Simulation summary

formula & symmetry & case & theory & remark & result \\
\hline
the gas-phase reaction LaCp3(C2H4) → LaCp3 + C2H4 & - & - & ωB97M-V//PBE0-D3(BJ) & not checked against measurements & ΔH_diss(298 K) of the bond 37.6 kJ mol⁻¹; G(products) − G(reactants) at 298 K and 1 bar -1 kJ mol⁻¹; G(products) − G(reactants) at 500 K and 1 bar -28 kJ mol⁻¹; G(products) − G(reactants) at 700 K and 1 bar -55 kJ mol⁻¹ \\
In-Ga-Zn oxide (amorphous, 1:3:2 metal atomic ratio) & - & O atom (bonded to 1 In, 1 Ga and 1 Zn; 3.29 Å from the defect) at an O vacancy holding one H (charge +1; as H on metal; the missing O was bonded to 1 In and 2 Ga; nearest metals Ga at 1.9 Å, Ga at 1.9 Å, In at 2.7 Å, Zn at 3.4 Å and In at 3.5 Å) & r2SCAN & not checked against measurements; a learned potential made the glass; without the cell's charged background, about 0.2 eV higher per unit of positive charge; with the core hole its sign may differ & O 1s binding energy shift in the initial-state approximation, relative to the O mean in the pristine film 0.07 eV; initial-state contribution to the O 1s binding energy shift, referenced to the same atom with no defect present 0.20 eV \\
*WCl5 + *B → *WCl4 + *BCl on W(110) & - & - & rev-vdW-DF2 & this method puts whole depositions too far uphill & reaction energy at infinite separation of the adsorbed species -0.31 eV \\
amorphous SiO2 with 4.1 OH per nm² & - & HfCl4 adsorbed on a full inhibitor layer of trimethoxy(phenyl)silane (bound by SiPh(OMe)3 + H* → SiC8H11O2* + CH4O; 2.1 per nm²), 1.45 nm² cell & rev-vdW-DF2//r2SCAN+rVV10 & not checked against measurements; one patch of a glass that a learned potential made; the slab has a lower form & adsorption energy of the intact molecule, negative when bound -1.06 eV \\
amorphous InGaZnO4 cooled from the melt at 270 K/ps & - & O atom (bonded to 1 In, 1 Ga and 1 Zn; 3.28 Å from the defect) at an O vacancy holding one H (charge +1; as H on metal; the missing O was bonded to 1 In, 1 Ga and 2 Zn; nearest metals Zn at 1.6 Å, In at 2.2 Å, Zn at 2.6 Å, Ga at 3.1 Å and In at 3.4 Å) & r2SCAN & such values missed their lab check; a learned potential made the glass; includes a lasting rearrangement of the glass & nuclear quadrupole coupling constant C_Q of ¹⁷O 5.88 MHz; quadrupole asymmetry parameter η 0.14 \\
H2S adsorbed on the clean Cu(111) surface & - & coverage 1.14 per nm², intact & r2SCAN+rVV10 & - & length of the shortest adsorbate-to-surface S-Cu bond 2.36 Å; largest-magnitude change in S-H bond length on adsorption (signed) 0.008 Å \\
F adatom on Mo(110) precovered with 16.9 Si atoms per nm² & - & 1.12 nm² cell & r2SCAN+rVV10//rev-vdW-DF2 & the same calculation in rev-vdW-DF2 missed its lab check on clean surfaces & adsorbate binding energy (negative = attractive) -5.12 eV; coverage-induced change in adsorption energy from the clean surface (positive if weaker) 0.02 eV \\
gas-phase reaction Al(CH3CH(CH3)O)(CH3)2 → Al(CH3)2 + CH3CH(CH3)O & - & - & r2SCAN+rVV10//PBE0-D3(BJ) & not checked against measurements & 298 K enthalpy of reaction 467.0 kJ mol⁻¹ \\
wurtzite Al0.67Sc0.33N with Y on 4.17% of the cation sites & - & stress-free, one quasi-random Al30Sc16Y2N48 cell, single domain & HSE06 & the same calculation in r2SCAN+rVV10 missed its lab check & piezo coefficient d33 26.5 pm/V; piezo coefficient d31 -9.5 pm/V; piezo coefficient d15 -2.3 pm/V; d33,f piezo coefficient of a clamped thin film (c-axis direction) 13.54 pm/V \\
loss of NCO from Si(NCO)2 to give Si(NCO) in the gas phase & - & - & CCSD(T)//ωB97X-D3(BJ) & not checked against measurements & bond strength (BDE, 0 K) 4.75 eV \\
clean Si(111)-(2×2) with adatoms & - & reaction SiH4(g) → SiH3* + H* (dissociative adsorption; SiH3 goes to the Si rest atom and H to the Si adatom) at an adatom and the nearest rest atom (bare Si and bare Si), 1.54 nm² cell & rev-vdW-DF2//r2SCAN+rVV10 & r2SCAN+rVV10 missed its lab check on barriers & activation energy with respect to the adsorbed reactant 0.76 eV; transition state energy with respect to the isolated reactants 0.49 eV; barrier for the reverse reaction 2.19 eV; effective energy barrier (largest climb from any state to any later state on the path) 0.76 eV \\
hexagonal GeO2 & - & N(O), charge +1, spin 1, about C1 symmetry, nucleus: O with 2 Ge at 1.73 to 1.76 Å, 2.65 Å from the atom with the most spin & HSE06 & a lower, rearranged state exists & smallest-magnitude principal value of the ¹⁷O hyperfine tensor -6.66 MHz; principal component of A(¹⁷O) with the second-largest magnitude -8.19 MHz; ¹⁷O principal hyperfine coupling constant (largest in magnitude) -17.3 MHz; core spin-polarisation contribution to A_iso(¹⁷O) 2.61 MHz \\
H-loss channel forming Ir(CO)4⁻ in DEA to gaseous IrH(CO)4 & - & - & ωB97M-V//ωB97X-D3(BJ) & not checked against measurements; far from the other functionals & thermochemical reaction threshold ΔE(0 K) 0.41 eV \\
gas-phase reaction Hf(OMe)4(OMe2) → Hf(OMe)4 + Me2O & - & - & a collision-limit estimate on r2SCAN-D4//PBE0-D3(BJ) & not checked against measurements; at the collision or kT/h limit & log10 k_∞ (s⁻¹), upper bound, 300 °C 13.1 \\
one tungsten atom incorporated on the nickel sublattice of NiSi at 0.1 Å below the Ni/Si-terminated (010) face & - & axes b < a < c & BEEF-vdW on rescaled rev-vdW-DF2 geometries & the same calculation in rev-vdW-DF2 missed its lab check on pure metals & ΔE for host + W(s) → host with W replacing one Ni + Ni(s, ferromagnetic) 2.07 eV; energy of segregation from the corresponding site 5.0 Å deep to this site (negative if favorable) -0.01 eV \\
bare C54-TiSi2(001) & - & inhibitor layer of butylphosphonic acid (bound by BuPO3H2 → PC4H10O3* + H*), 1.57 nm² cell, 0.6 molecules per nm² & r2SCAN+rVV10 & sensitive to the site; the slab has a lower form & workfunction 3.42 eV \\
single Al atom adsorbed on bare Ge(100) in the p(2×2) asymmetric-dimer reconstruction & - & unreacted with the surface & PBEsol & the same calculation in r2SCAN+rVV10 missed its lab check & energy gain on adsorption of an isolated atom, E(slab) + E(free atom) − E(adatom/slab) 3.00 eV \\
indium zinc oxide (amorphous, 1 In per 1 Zn) & - & O atom (bonded to 3 In and 1 Zn; 3.29 Å from the defect) at interstitial H (charge -1; as a hydroxyl; nearest metals Zn at 2.4 Å, Zn at 2.6 Å, Zn at 2.7 Å, Zn at 2.7 Å and Zn at 2.9 Å) & r2SCAN & not checked against measurements; a learned potential made the glass; it may ionize in a larger cell; metals trap two of the electrons, and in HSE06 such forms are almost never as stable as charge +1; includes a lasting rearrangement of the glass; without the cell's charged background, about 0.2 eV higher per unit of positive charge; with the core hole its sign may differ & O 1s binding energy shift in the initial-state approximation, relative to the O mean in the pristine film 0.07 eV; initial-state contribution to the O 1s binding energy shift, referenced to the same atom with no defect present -0.04 eV \\
gaseous B(allyl)Me2 & - & - & PBE0-D3(BJ) & - & molecular dipole 0.65 D; energy of the highest-lying occupied molecular orbital -7.03 eV; calculated HOMO-LUMO energy gap 6.74 eV; zero-point vibrational correction 385.1 kJ mol⁻¹; standard molar entropy at 298 K 379 J/(mol K); harmonic wavenumber of the strongest infrared band 1329 1/cm \\
Ge (Fd-3m) with P on 3.12% of the Ge sites (1.4×10²¹ cm⁻³) & - & periodic array of neutral dopants, at the undoped r2SCAN lattice, no spin-orbit coupling, conduction band edge taken at L & HSE06 on r2SCAN geometries & not checked against measurements & valence-band shift ΔE_v relative to the undoped crystal, aligned at the host cores -0.112 eV; retained spectral weight at the valence band maximum (VBM) 97 %; P character of the VBM 2.4 %; conduction-band shift ΔE_c relative to the undoped crystal, aligned at the host cores -0.160 eV; retained spectral weight at the conduction band minimum (CBM) 96 %; atom-projected weight of P at the conduction band edge E_C 4.1 % \\
monoclinic ZrO2 & P21/c & W on Zr's site & r2SCAN & the spin is unsure & μ_W in the PAW sphere at defect charge state q = 0 1.61 μ_B; μ_W in the PAW sphere at defect charge state q = -1 1.01 μ_B \\
bulk rock salt (Fm-3m) AlN & - & - & PBEsol on r2SCAN+rVV10 geometries & not checked against measurements & energy relative to bulk wurtzite (P63mc) 207.2 meV per cation \\
free-standing (211) slab of antipolar orthorhombic (Pbca) Hf0.5Zr0.5O2 with 4 cation layers & - & indexed on a 10.0 × 5.2 × 5.1 Å cell, Hf and Zr in alternate planes, bare & r2SCAN+rVV10 & the same calculation in HSE06 missed its lab check; the k-mesh can miss a band edge & ionization energy (IE) from the bulk VBM to the higher of the two faces' vacuum levels 7.51 eV; bulk-referenced IP of the surface with the lower vacuum energy 7.48 eV \\
the reaction NH3* → NH2* + H* on Ir(111) & - & - & rev-vdW-DF2 & not checked against measurements & reaction energy at infinite separation of the adsorbed species 0.30 eV \\